DFT results

compound	space group	system	theory	result
Al1 Cu1	P6/mmm, No. 191	uniaxially strained by +1.2% along [1-100]	TM	DOS near E_F (about ±0.2 eV) 0.306 states/eV per atom; strain energy 0.593 meV atom⁻¹; uniaxial stress (tension positive) 1.613 GPa
AuCd-type NbPt	-	uniaxially strained by -0.8% along [001]	DFT-r2SCAN	DOS near E_F (about ±0.2 eV) 0.814 states/eV per atom; Fermi-surface average of v_F 4.278 10⁵ m/s; strain energy 1.049 meV atom⁻¹; uniaxial stress (tension positive) -2.633 GPa
Pd2 V1	Cmcm, No. 63	with the lattice vectors of VCu2	DFT (LDA)	DOS near E_F (about ±0.2 eV) 0.877 states/eV per atom
TaZr2CN2	I4mm	-	rMS-RPBEl	DOS near E_F (about ±0.2 eV) 0.283 states/eV per atom
hexagonal diamond Sn	-	(0001) biaxial strain, ε = -1%	vdW-DF2	DOS near E_F (about ±0.2 eV) 0.116 states/eV per atom; strain energy 1.806 meV atom⁻¹; mean in-plane stress (negative in compression) -0.705 GPa
Co1 In1 Rh2	Fm-3m, No. 225	-	DFT-HSE06	DOS near E_F (about ±0.2 eV) 0.293 states/eV per atom; spin polarisation in the vicinity of the Fermi level -13.62 %; G_VRH 80.76 GPa; aggregate Young's modulus Y (VRH) 209.7 GPa; elastic stiffness c11 248.3 GPa; elastic stiffness c12 136.1 GPa
Ti3Zn2Ga	P4/mmm	-1.5% biaxial strain in the (001) plane	HISS	DOS near E_F (about ±0.2 eV) 0.618 states/eV per atom; strain energy 4.687 meV atom⁻¹; mean in-plane stress (negative in compression) -3.071 GPa
L10 AuCu	-	uniaxially strained by -0.8% along [001]	WC	DOS near E_F (about ±0.2 eV) 0.298 states/eV per atom
As1 B2 In3 Sb4	R3m, No. 160	-	DFT-r2SCAN	DOS near E_F (about ±0.2 eV) 0.086 states/eV per atom
ordered Tl2Sb0.5As0.5Bi	I-4, No. 82	-	N12	DOS near E_F (about ±0.2 eV) 0.203 states/eV per atom
ordered Nb0.5Ta0.5Al3	C2/m, No. 12	-	vdW-DF-cx	DOS near E_F (about ±0.2 eV) 0.161 states/eV per atom
ordered Ga0.25Al0.75As	P-3m1, No. 164	-	HSE12s	DOS near E_F (about ±0.2 eV) 0.211 states/eV per atom
Lu1 Te1	P4/nmm, No. 129	-	DFT-r2SCAN	DOS near E_F (about ±0.2 eV) 0.498 states/eV per atom; Fermi-surface average of v_F 4.987 10⁵ m/s; orientationally averaged unscreened plasma frequency 3.744 eV; bare in-plane plasma frequency ω_p,ab 4.357 eV; Drude plasma energy ħω_p along the c axis 2.017 eV; orientationally averaged ρλ figure of merit 20.10 10⁻¹⁶ Ω m²
Ru2 Ta1 Zr1	P4/mmm, No. 123	-	DFT-PBEsol	DOS near E_F (about ±0.2 eV) 0.819 states/eV per atom; Fermi-surface average of v_F 3.795 10⁵ m/s; G_VRH 68.16 GPa; aggregate Young's modulus Y (VRH) 185.8 GPa; elastic stiffness c11 366.3 GPa; elastic stiffness c12 143.3 GPa
TaPt2	Immm	+2.4% shear strain between [100] and [010]	DFT-HSE06	DOS near E_F (about ±0.2 eV) 0.419 states/eV per atom; Fermi-surface average of v_F 7.414 10⁵ m/s; strain energy 4.682 meV atom⁻¹; stress in shear 3.948 GPa
In1 Sc1 Zn1	F-43m, No. 216	-	MS-PBEl	DOS near E_F (about ±0.2 eV) 0.234 states/eV per atom; Fermi-surface average of v_F 4.209 10⁵ m/s